First-principles data

formula & space group & case & functional & result \\
\hline
C$_6$H$_2$Cl$_4$ & P2$_1$/c & - & HSE06+D3(BJ) & calculated VBM–CBM gap 4.49 eV \\
ScSn$_2$N$_3$ & P-3m1 & - & GGA-PBEsol & calculated VBM–CBM gap 0.00 eV \\
CsLiZrF$_6$ & P312 & -1.5% biaxial strain in the (0001) plane & PET-MAD-S 1.6 (machine-learned potential) & energy relative to the unstrained structure 1.357 meV per atom; average in-plane stress (σ$_{xx}$ + σ$_{yy}$)/2 (tensile > 0) -0.776 GPa \\
Y$_8$InSb$_3$Te$_4$ & R-3m & - & r²SCAN & volume 29.9 Å³/atom \\
Sr$_2$LiAgIn$_4$Si$_2$ & Amm2 & - & PET-OMat-S (machine-learned potential) & formation energy per atom -0.30 eV/atom \\
C$_{14}$H$_8$CuAs$_6$O$_2$ & P-1 & at 3 GPa & rVV10 & volume 12.1 Å³/atom \\
Au3Cu4Si & P4/mmm & - & GGA-PBEsol & formation energy per atom -0.03 eV/atom \\
V$_2$Pd & Fmmm & - & r²SCAN & electronic density of states near the Fermi level (within about 0.4 eV) 1.002 states/eV per atom \\